Calculated properties

r2SCAN predicts that GdCo4B (space group P6/mmm, No. 191) has an Im ε_inter at ħω = 3 eV of 15 and an Im ε_inter at ħω = 5 eV of 7.5.
r2SCAN gives CuAs2O6 (space group C2/c, No. 15) (remark: elastically unstable) a C11 of 97.8 GPa, a C12 of 52.5 GPa, a C13 of 37.6 GPa, a C22 of 94.6 GPa, a C23 of 27.3 GPa and a C33 of 147 GPa.
r2SCAN predicts that Cu3VSe4 (space group P-43m) has a conduction-band effective mass of 2.00 m_0.
r2SCAN+U gives BiMnO4 (space group I4_1md, No. 109) (remark: metallic, and in good metals electrons carry most of the heat) a B/G of 2.40, a speed of longitudinal sound waves of 5.64 km s⁻¹, a vt of 2.92 km s⁻¹, an average sound speed v_avg of 3.26 km s⁻¹, a ΘD of 422 K and a lower limit of lattice thermal conductivity of 1.2 W/(m·K).